| Compound | Symmetry | Case | Functional | Remark | Work function φ [eV] |
|---|---|---|---|---|---|
| hexagonal Mg6In2Ga(10-10) slab | P-62m | 13.9 Å thick film | DFT-LDA | - | 4.16 |
| BaPbI | R-3m | sheet, 2 layers | vdW-DF-cx | doubtful | 4.66 |